formula & case & method & remark & result \\
\hline
baddeleyite-type HfO$_2$ & ($\mathrm{Si_{Hf}}$–$\mathrm{Zr_{Hf}}$) defect complex, charge +1, spin 1/2, about C1 symmetry, nucleus: O with 1 Si at 1.78 Å, 1 Hf at 2.39 Å and 1 Zr at 2.52 Å, 2.18 Å from the atom with the most spin & r²SCAN on HSE06 geometries & in a test radical the isotropic part was over 25% off the all-electron value & ¹⁷O Fermi contact term -79.4 MHz; A$_{dip}$(¹⁷O) (A∥ = A$_{iso}$ + 2A_dip) -70.0 MHz \\
baddeleyite (O$_2$Zr) & ($\mathrm{Sc_{Zr}}$–$\mathrm{Y_{Zr}}$) defect complex, charge -1, spin 1/2, about C1 symmetry, nucleus: O with 3 Zr at 2.06 to 2.18 Å, 2.68 Å from the atom with the most spin & r²SCAN on HSE06 geometries & this charge is never the stable one; in a test radical the isotropic part was over 25% off the all-electron value & ¹⁷O Fermi contact term -13.4 MHz; A$_{dip}$(¹⁷O) (A∥ = A$_{iso}$ + 2A_dip) -12.3 MHz \\
monoclinic Ga$_2$O$_3$ & ($\mathrm{Ca_{Ga}}$–$\mathrm{Li_{Ga}}$) defect complex, charge -2, spin 1/2, on the Ga site with 4 O at a mean 1.84 Å and the Ga site with 6 O at a mean 2.00 Å, about C1 symmetry, nucleus: O with 2 Ga at 1.78 to 1.84 Å and 1 Li at 1.84 Å, 2.66 Å from the atom with the most spin & PBEsol on HSE06 geometries & - & ¹⁷O Fermi contact term -12.5 MHz; A$_{dip}$(¹⁷O) (A∥ = A$_{iso}$ + 2A_dip) -24.1 MHz; e²qQ/h for ¹⁷O -4.58 MHz; spin density integrated over the atom's Voronoi cell 0.155 electrons \\
alpha-Al$_2$O$_3$ & ($\mathrm{Hf_{Al}}$–$\mathrm{V_{Al}}$) defect complex, charge +2, spin 2, about C1 symmetry, nucleus: O with 4 Al at 1.87 to 1.98 Å, 4.84 Å from the atom with the most spin & HSE06 & the ground state is unsure & ¹⁷O Fermi contact term -7.43 MHz; A$_{dip}$(¹⁷O) (A∥ = A$_{iso}$ + 2A_dip) -5.87 MHz; e²qQ/h for ¹⁷O 3.11 MHz; asymmetry parameter η 0.71; spin density integrated over the atom's Voronoi cell 0.133 electrons; l = 0 projected spin population in the atom's PAW sphere 0.005 electrons \\